First-principles data

[r2SCAN+U] FeCrV4O12 (C2), for T = 300 K: κ_lat = 3.8 W/(m·K), monoisotopic lattice thermal conductivity = 3.8 W/(m·K), κ_lat (grain size 100 nm) = 2.7 W/(m·K), lattice contribution to the thermal diffusivity = 1.6 mm²/s, isochoric heat capacity per unit volume = 2.30 MJ/(m³ K), heat-capacity-weighted phonon–phonon linewidth in per cent of frequency = 2.6
[DFT-r2SCAN] BaMgAsF (P4/nmm), for T = 600 K: lattice thermal conductivity κ_L in the a direction = 3.1 W/(m·K), κ_L,b = 3.1 W/(m·K), lattice thermal conductivity along the c axis = 1.3 W/(m·K)
[DFT-r2SCAN] strontium pyroantimonate (Imma), for T = 300 K: κ_lat = 4.2 W/(m·K), monoisotopic lattice thermal conductivity = 4.2 W/(m·K), κ_lat (grain size 100 nm) = 2.9 W/(m·K), lattice contribution to the thermal diffusivity = 1.8 mm²/s, isochoric heat capacity per unit volume = 2.35 MJ/(m³ K), heat-capacity-weighted phonon–phonon linewidth in per cent of frequency = 2.2
[DFT-r2SCAN] chromium tetraboride (Pnnm), for T = 600 K (remark: metallic, and in good metals electrons carry most of the heat; by r2SCAN, their part is 47 W/(m K) at 300 K; the lattice part leaves out scattering by electrons, so may be too high): lattice thermal conductivity κ_L in the a direction = 25 W/(m·K), κ_L,b = 32 W/(m·K), lattice thermal conductivity along the c axis = 30 W/(m·K)
[r2SCAN+rVV10] Ba4As2S (I-42d), at 300 K: lattice thermal conductivity κ_L in the a direction = 1.1 W/(m·K), κ_L,b = 1.1 W/(m·K), lattice thermal conductivity along the c axis = 1.1 W/(m·K)
[DFT-r2SCAN] BaZnTe2O7 (Ama2), for T = 300 K: κ_lat = 3.2 W/(m·K), monoisotopic lattice thermal conductivity = 3.3 W/(m·K), κ_lat (grain size 100 nm) = 2.5 W/(m·K), lattice contribution to the thermal diffusivity = 1.4 mm²/s, isochoric heat capacity per unit volume = 2.26 MJ/(m³ K), heat-capacity-weighted phonon–phonon linewidth in per cent of frequency = 2.5
[DFT-r2SCAN] tetragonal yttrium oxyfluoride, for T = 300 K: lattice thermal conductivity κ_L in the a direction = 6.8 W/(m·K), κ_L,b = 6.8 W/(m·K), lattice thermal conductivity along the c axis = 3.8 W/(m·K)
[r2SCAN+U] MnP2O7 (P-1), for T = 600 K: lattice thermal conductivity κ_L in the a direction = 5.1 W/(m·K), κ_L,b = 4.0 W/(m·K), lattice thermal conductivity along the c axis = 3.2 W/(m·K)